Calculated properties

| compound | space group | case | functional | remark | result | measured |
|---|---|---|---|---|---|---|
| Ag2HgSiTe3Se | Cm | - | r2SCAN+rVV10 | - | shear modulus 11 GPa; Young's modulus 31 GPa | - |
| chlormanganokalite (K4MnCl6) | - | - | r²SCAN | the magnetic order is undecided | largest atomic moment 4.47 μB; magnetisation 0.00 T; lead of parallel spins over the best other order 0.0 meV per magnetic atom | - |
| zirconium iron silicide (ZrFeSi) | Pnma | (201) slab | r²SCAN | - | surface energy 2.5 J/m² | - |
| titanium bismuth telluride (Ti3BiTe) | P4/nmm | - | r²SCAN | - | formation energy -0.4 eV per atom | - |
| β-Li2TiO3 | C2/c | - | HSE06 with spin-orbit coupling where it matters, averaged at 300 K, over all directions | - | mean hole mass in HSE06 1.85 mₑ | - |
| ordered Mg0.25Cd0.25Zn0.5O | I-42m | temperature: 300 | Boltzmann equation in the hybrid HSE06 | - | mean lattice thermal conductivity at 300 K by the Boltzmann equation in HSE06 17.44 W/(m K); lattice thermal conductivity in its worst direction at 300 K by the Boltzmann equation in HSE06 14.90 W/(m K); ratio of the best direction's lattice thermal conductivity to the worst's at 300 K by the Boltzmann equation in HSE06 1.26; mean width of the phonons, as a share of their frequency, at 300 K by the Boltzmann equation in HSE06 1.10 % | - |
| barium arsenide (Ba5As3) | P6_3/mcm | - | r²SCAN | - | volume 38 Å³ per atom | - |
| ordered MgTe0.8S0.2 | I-4m2 | - | HSEsol | - | formation energy -1.1 eV per atom | - |
| monoclinic ZnAs2 | - | - | HSE | - | calculated band gap 0.9 eV | band gap = 0.9 eV (298 K) |
| PrFeCo4 intermetallic | P-6m2 | - | r²SCAN | 4f moments left out | magnetic moment 1.5 μB per atom | - |
| Zr2Ge3Si | Pmma | - | r²SCAN | - | phonon-limited resistivity at 300 K along the best direction 15.88 μΩ cm | - |
| Mg3WN4 | Pmn21 | - | Boltzmann equation in r2SCAN | - | share of the lattice thermal conductivity that is tunnelling between modes at 300 K by the Boltzmann equation in r2SCAN 0.62 %; ratio of the best direction's lattice thermal conductivity to the worst's at 300 K by the Boltzmann equation in r2SCAN 1.30; lattice thermal conductivity in r2SCAN at 300 K in the worst direction 31.3 W/(m K); mean width of the phonons, as a share of their frequency, at 300 K by the Boltzmann equation in r2SCAN 0.65 %; mean lattice thermal conductivity at 300 K by the Boltzmann equation in r2SCAN 36.69 W/(m K) | - |
| Fe3Ni intermetallic | Cmmm | (111) slab | r²SCAN | - | work function 4.5 eV | - |
| barium bismuth oxide (Ba4Bi3O10) | I4/mmm | (110) slab | r²SCAN | - | surface energy 0.5 J/m² | - |
| lithium praseodymium germanide (Li8Pr7Ge10) | Cmmm | - | r²SCAN | - | ratio of the second-greatest to the greatest of the three principal plasma energies 0.73; share of sunlight that a flat surface absorbs 53 %; transmittance of daylight through a film 10 nm thick 26 %; plasmonic quality −ε1/ε2 at 633 nm 0.00; reflectance at 633 nm 47 %; contrast of the reflectance between polarisations at 633 nm 7 points | - |
| Sc4Mg3Cu intermetallic | P4/mmm | - | r2SCAN, for the best-conducting or the mean polarisation | above a zero of ε1 at 3.99 eV that is too damped to count | energy of the lowest plasmon for the best-conducting or the mean polarisation 12.25 eV | - |
| bismuth iron molybdenum oxide (Bi3FeMo2O12) | C2/c | - | r²SCAN | - | bulk modulus 82 GPa | - |
| Ca2ZnN2 | I4/mmm | temperature: 300 | HSE | - | lattice thermal conductivity in its best direction at 300 K by the Boltzmann equation in HSE06 13.84 W/(m K); mean lattice thermal conductivity with one isotope of each element at 300 K by the Boltzmann equation in HSE06 12.30 W/(m K); share of the heat-carrying phonons' scattering that is by four-phonon collisions at 300 K by the Boltzmann equation in HSE06 6.4 %; free path beyond which half of the heat is carried at 300 K by the Boltzmann equation in HSE06 27.9 nm; lattice thermal conductivity along a at 300 K by the Boltzmann equation in HSE06 10.32 W/(m K); lattice thermal conductivity along b at 300 K by the Boltzmann equation in HSE06 10.32 W/(m K) | - |
| B8 MgTe(20-23) slab | - | - | r²SCAN | - | surface energy 0.4 J/m² | - |
| Ti5H | Cmmm | - | Meep, on r2SCAN | - | wire-grid extinction ratio at 193 nm 10.2 dB; wire-grid transmittance at 193 nm 23 % | - |
| wurtz-kesterite Li2ZnGeSe4 | - | - | r²SCAN | - | lattice thermal conductivity in its best direction at 300 K by the Boltzmann equation in r2SCAN 4.70 W/(m K) | - |
| ordered ZnSe0.2S0.8 | I-4 | - | r2SCANh | - | formation energy -1.0 eV per atom | - |
| MgZn3Te4 | I-42m | - | r2SCANh | without LO-TO splitting | highest zone-center phonon 262 cm⁻¹ | - |
| scandium aluminum boride (ScAlB3) | Cmcm | - | r2SCAN, Reuss's bound at 300 K | - | Reuss bulk modulus at 300 K by r2SCAN 177.7 GPa | - |
| strontium gallium oxide (SrGa4O7) | C2/c | (100) slab | r²SCAN | perhaps lowered by a distortion | surface energy 1.1 J/m² | - |
| aluminum nitride (AlN) | - | - | DD-r2SCANH | - | calculated band gap 6.7 eV | band gap = 6.2 eV (2H, 300 K) |
| Cu2CdSnTe2Se2 | C2 | temperature: 300 | Boltzmann equation in r2SCAN+rVV10 | - | mean lattice thermal conductivity in r2SCAN with dispersion forces at 300 K 3.87 W/(m K); lattice thermal conductivity in its worst direction at 300 K by the Boltzmann equation in r2SCAN 3.43 W/(m K); ratio of the best direction's lattice thermal conductivity to the worst's at 300 K by the Boltzmann equation in r2SCAN 1.21; mean width of the phonons, as a share of their frequency, at 300 K by the Boltzmann equation in r2SCAN 2.70 %; share of the lattice thermal conductivity that is tunnelling between modes at 300 K by the Boltzmann equation in r2SCAN 2.28 % | - |
| Zr5CuPb3 intermetallic | P6_3/mcm | - | Ziman's formula (on r2SCAN's electron-phonon coupling, with PBEsol's spin-orbit correction) | - | rise of the phonon-limited resistivity with temperature at 300 K in r2SCAN, with any correction for spin-orbit coupling 0.350 % per K | - |
| KTi4O8 | I4/m | - | r²SCAN | - | shear modulus 43 GPa; Young's modulus 118 GPa | - |
| V6CrSi | Pm-3 | - | r²SCAN | - | largest atomic moment 1.74 μB; magnetisation 0.02 T; size of the spin polarisation at Fermi level 6 %; lead of parallel spins over the best other order 88 meV per magnetic atom | - |
| calcium manganese tin oxide (Ca2MnSnO6) | P2_1/c | - | r2SCAN+U | - | largest atomic moment 2.64 μB; magnetisation 0.31 T; lead of parallel spins over the best other order 3 meV per magnetic atom | - |
| Cs2S3 | Cmc21 | - | DD-r2SCANH with spin-orbit coupling | - | excess of the least direct gap over the band gap by DD-r2SCANH 0.06 eV | - |